DFT results

crystal  space group  theory  result
C5H8N2O  P-1, #2  r²SCAN+rVV10  shear modulus 9.3 GPa; modulus of elasticity 22.8 GPa; Poisson's ratio 0.23; density 1.36 g/cc; bulk modulus B 12.2 GPa; A_U 1.4
Y2RuPdAl4 intermetallic  Amm2, #38  r2SCAN meta-GGA  CIELAB lightness L* 77; CIELAB a* 2; b* 4; chroma in the CIE L*a*b* colour space 5
BaLaO (barium lanthanum oxide)  P4/nmm, #129  r²SCAN+rVV10  relative change in magnetic moment per unit volumetric strain, (dM/M)/(dV/V) -0.29; bulk modulus B 21.7 GPa
SrCrF5 (strontium chromium fluoride)  P2_12_12_1, #19  r²SCAN+U  volume 13.2 A^3/atom